Q: What does r²SCAN give for La2IrO6 (P2_12_12_1)?
A: The net spin moment is 0.00 Bohr magnetons per atom.

Task: estimate the r²SCAN result for Zr2Ga (I4/mcm).
Answer: net spin moment 0.00 Bohr magnetons per atom

Task: estimate the r²SCAN+rVV10 result for 1T-PtS2 (P-3m1).
Answer: net spin moment 0.00 Bohr magnetons per atom

Task: estimate the r²SCAN result for YAlTeO6 (P-31c).
Answer: net spin moment 0.00 Bohr magnetons per atom

Task: estimate the r²SCAN result for TiTa5C6 (C2/m).
Answer: net spin moment 0.00 Bohr magnetons per atom

Task: estimate the HSE result for NiMnF6 (R-3).
Answer: net spin moment 0.62 Bohr magnetons per atom
As measured, it has a saturation moment per atom of 0.569 μB (LiSbF6 type, 4.2 K, magnetization vs 1/H).

Task: estimate the r²SCAN+rVV10 result for PtSnSi (R-3m).
Answer: net spin moment 0.00 Bohr magnetons per atom

Q: What does r²SCAN give for Ca2RuIrO6 (P2_1/c) (remark: the magnetic order is undecided)?
A: The net spin moment is 0.30 Bohr magnetons per atom.